Calculated properties

| compound | symmetry | theory | ΔHf [eV/atom] |
|---|---|---|---|
| Sc2GaAl3 | R-3m | MACE-MPA-0 (machine-learned potential) | -0.51 |
| Pb2GeSn | R-3m | vdW-DF-C09 | 0.26 |
| FeCoSb | P4/nmm | r²SCAN | 0.01 |
| AlGaK2O4 | I-4 | HSE | -2.27 |